[r2SCAN] amorphous In-Ga oxide (In:Ga = 1:1), 13 O atoms (those within 4 Å of the defect) at interstitial H (charge -1; as H on metal; nearest metals In at 1.8 Å, Ga at 2.3 Å, Ga at 2.9 Å, In at 3.0 Å and Ga at 3.2 Å) (remark: not checked against measurements; a learned potential made the glass; usually not the lowest form at this charge; without the cell's charged background, about 0.2 eV higher per unit of positive charge): mean initial-state chemical shift in O 1s binding energy with respect to the same sites in the defect-free host = -0.20 eV
[LAK on r2SCAN geometries] a-In–Ga–Zn–O with cation ratio In:Ga:Zn = 1:1:4, O atom (bonded to 1 In, 1 Ga and 2 Zn; to 1 In, 1 Ga and 1 Zn without the defect; 2.77 Å from the defect) at an O vacancy holding two H (charge +2; as one H on metal and a hydroxyl; the missing O was bonded to 1 In and 3 Zn; nearest metals Zn at 1.9 Å, Zn at 2.0 Å, Zn at 2.4 Å, In at 2.6 Å and Ga at 3.1 Å) (remark: such values missed their lab check; a learned potential made the glass): C_Q(¹⁷O) = -2.62 MHz
[r2SCAN+SOC] epsilon-Au3In, cell chosen so that a < b (remark: not checked against measurements): ballistic-limit conductance per cross-sectional area, current crossing the (111) plane = 0.772 ×10¹⁵ S/m², mean ballistic G/A, averaged over all planes = 0.762 ×10¹⁵ S/m²
[transition-state theory with Eckart tunneling on PW6B95-D3(BJ)//ωB97X-D3(BJ)] gas-phase reaction HfCpCl3 + SiH3OH → Hf(OSiH3)CpCl2 + HCl, second reactant: a molecular model of a lone silanol, in its smallest model; surface modeled: silica (remark: not checked against measurements): log10 of the high-pressure-limit rate constant (cm³ molecule⁻¹ s⁻¹) at 100 °C = -17.2, log10 of the high-pressure-limit rate constant (cm³ molecule⁻¹ s⁻¹) at 200 °C = -16.8, log10 of the high-pressure-limit rate constant (cm³ molecule⁻¹ s⁻¹) at 300 °C = -16.6, log10 of the high-pressure-limit rate constant (cm³ molecule⁻¹ s⁻¹) at 400 °C = -16.4
[r2SCAN] Ru (P63/mmc, hexagonal), [0001] tensile test under a steady hydrostatic tensile preload of 2 GPa, otherwise free to deform, stress and strain zeroed after preloading (remark: past the first instability in r2SCAN): minimum phonon frequency over q-points commensurate with a small supercell at a tensile strain of 7.5% (excluding acoustic modes at Γ, imaginary given as negative) = -1.33 THz, minimum phonon frequency over q-points commensurate with a small supercell at a tensile strain of 10% (excluding acoustic modes at Γ, imaginary given as negative) = -3.19 THz, minimum phonon frequency over q-points commensurate with a small supercell at a tensile strain of 15% (excluding acoustic modes at Γ, imaginary given as negative) = -4.73 THz
[HSE06] monoclinic Ga2O3, carbon in an interstitial position, charge +3, spin 1/2, about Cs symmetry, nucleus: C with 3 O at 1.35 to 1.37 Å, part of the defect and with the most spin (remark: this charge is never the stable one): isotropic ¹³C hyperfine coupling constant = 335 MHz, axial component b of the carbon-13 hyperfine tensor (A∥ = a + 2b) = 64.5 MHz, ∫(ρ↑ − ρ↓) dV over the atom's Voronoi cell = 0.578 electrons, s-orbital spin population in the atom's PAW sphere = 0.054 electrons, net p-electron spin within the atom's projector augmented-wave sphere = 0.316 electrons
[detailed balance with unit sticking on rev-vdW-DF2] C2H4 adspecies on the Si termination of C54 TiSi2(111) (remark: this method missed its lab check on binding energies): log₁₀ of the desorption rate coefficient in s⁻¹ at 200 °C = 8.5, log₁₀ of the desorption rate coefficient in s⁻¹ at 300 °C = 9.9, log₁₀ of the desorption rate coefficient in s⁻¹ at 400 °C = 10.9
[r2SCAN] O interstitial in amorphous In-Ga-Zn-O (In:Ga:Zn = 1:2:1), at a site where it rests at charge 0 as a peroxide ion, with O bonded to Zn at 2.08 Å, Ga at 2.17 Å, In at 2.22 Å, and O bonded to Ga at 2.12 Å, In at 2.18 Å (remark: a learned potential made the glass; not checked against measurements, and a related check on crystals missed; the RPA puts such levels lower in energy; one site in one model): transition level (2-/0) below Ec = 1.11 eV
[PBEsol] a 2-atom Rh cluster on bare β-Mo2N(001), lowest form found, unreacted with the surface (remark: the same calculation in r2SCAN+rVV10 missed its lab check; rests on an intact structure that is metastable against reacting with the surface): Eb = [n E_adatom/slab − E_cluster/slab − (n − 1) E_slab]/n = -0.31 eV, binding energy of one atom to the rest of the adsorbed cluster, relative to an isolated adatom (positive if bound) = -0.61 eV, energy per atom relative to the bulk metal = 0.97 eV, average binding energy per atom of the supported cluster, free-atom reference (positive = bound) = 5.70 eV
[r2SCAN] BAs (F-43m, cubic), three-layer twin on (111), upper and lower faces combined (remark: not checked against measurements): fault energy per unit area = 32.9 mJ/m², unrelaxed fault energy = 42.5 mJ/m²
[ωB97M-V/SMD//B3LYP-D4 with no outer waters] aqueous-phase [Cu(C4H4O5)(H2O)5], octahedral, doublet, ligand bound by 1 carboxyl O, protonated at alcohol O; ligand, in any protonation state: L-malate: HOMO level = -9.866 eV, LUMO energy (may be a diffuse state) = -0.633 eV, ΔG_solv (implicit solvent) = -232.3 kJ mol⁻¹, total dipole μ_tot = 19.57 D
[r2SCAN+rVV10] wurtzite AlN with Be on 8.33% of the cation sites and O on 8.33% of the anion sites, σ = 0, Al44Be4N44O4 SQS (one configuration), homogeneous P reversal, wurtzite → h-BN-like → inverted wurtzite (remark: this method missed its lab check; real films switch at far lower fields): intrinsic coercive field for forward switching, from the steepest slope of the energy path = 30.6 MV/cm, Ec,int from the path's maximum slope, backward direction = 30.2 MV/cm
[RPBE//r2SCAN+rVV10] Si(100)-(2×1) with one OH and one H on each dimer, all OH on the same side of the dimer row, after replacing 0.8 OH per nm² by F, reaction OH(surface) + 1/2 F2(g) → F(surface) + 1/2 O2(g) + 1/2 H2(g), A = 1.18 nm² per surface cell (remark: r2SCAN+rVV10 missed its lab check on metals): mean ΔE_rxn from zero up to this coverage = -0.72 eV
[HSE06 on r2SCAN geometries] crystalline InGaZnO4 (R3m) at a substitutional F doping level of 3.1×10²¹/cm³ (O-site fraction 6.25%), crystal with Ga and Zn in separate layers, periodic array of neutral dopants, site beside 1 Ga and 3 Zn, at the undoped r2SCAN lattice, site symmetry 3m, no spin-orbit coupling (remark: this method missed its lab check; another form is close in energy, and other methods may prefer it): Fermi energy EF above the valence-band maximum (VBM) = 4.921 eV, shift of the absorption edge to higher energy = 1.932 eV, optical effective mass of the conduction electrons = 0.611 m0, ħω_p = 2.63 eV
[harmonic transition-state theory on optB88-vdW//rev-vdW-DF2] reaction Sc(N(CH3)2)3* + H* → Sc(N(CH3)2)2* + HN(CH3)2* on Al/Sc-terminated Al3Sc(111) (remark: the same calculation in rev-vdW-DF2 missed its lab check on barriers; the saddle is only one stage's, and another may be higher; DFT didn't follow the whole path): log10 k_fwd (s⁻¹ per site, unit coverages) at 200 °C = 2.2, log10 k_fwd (s⁻¹ per site, unit coverages) at 300 °C = 4.3, log10 k_fwd (s⁻¹ per site, unit coverages) at 400 °C = 5.7, log10 of the site-normalized backward rate constant in s⁻¹ at unit coverages, 300 °C = 8.5
[ωB97X-D3(BJ)] activated complex in the gas-phase reaction between MoO2Br2 and Si(NH2)(OSiH3)3 yielding MoO2(NH2)Br and SiBr(OSiH3)3, singlet path; second reactant: a molecular model of an amino group on oxide; surface modeled: silicon oxynitride (remark: another of the model's groups binds in the highest saddle, which may lie too low): d(Mo–Br) of the breaking bond = 2.85 Å, Mayer bond order for the Mo-Br bond being cleaved = 0.46, d(Si–N) of the breaking bond = 1.88 Å, Mayer bond order for the Si-N bond being cleaved = 0.93, bond-forming Mo···N distance = 2.14 Å, Mayer bond order of the developing molybdenum–nitrogen bond = 0.65